amorphous Ga-Zn mixed oxide with a molar Ga-to-Zn ratio of 5:1, Ga atom (bonded to 5 O; 3.83 Å from the defect) at an O vacancy holding two H (charge 0; as two H on metals; the missing O was bonded to 3 Ga; nearest metals Ga at 1.8 Å, Ga at 2.1 Å, Ga at 2.2 Å, Ga at 3.1 Å and Zn at 3.4 Å) by r2SCAN meta-GGA (remark: such values missed their lab check; a learned potential made the glass; the sign means little, as η is near 1) => quadrupole coupling C_Q of ⁷¹Ga 9.0 MHz, field-gradient asymmetry η 0.98
amorphous In-Ga mixed oxide with a molar In-to-Ga ratio of 1:5, Ga atom (bonded to 4 O at 1.81 to 1.89 Å), defect-free, melt-quenched sample 8 by LAK on r²SCAN geometries (remark: such values missed their lab check; a learned potential made the glass) => quadrupole coupling C_Q of ⁷¹Ga 13.6 MHz
amorphous Ga-Zn mixed oxide with a molar Ga-to-Zn ratio of 2:1, Ga atom (bonded to 5 O; 3.96 Å from the defect) at interstitial H (charge +1; as a hydroxyl; nearest metals Zn at 2.3 Å, Ga at 2.4 Å, Zn at 2.5 Å, Ga at 2.7 Å and Ga at 3.2 Å) by HSE06 on r²SCAN geometries (remark: such values missed their lab check; a learned potential made the glass; includes a lasting rearrangement of the glass) => quadrupole coupling C_Q of ⁷¹Ga 11.1 MHz